Simulation summary

Compound	Symmetry	Method	Result
SrY2P	R-3m	TPSS	formation enthalpy -0.76 eV per atom
ordered SrS0.5Se0.5	R-3m	DFT-PBEsol	V/N 28.2 Å^3/atom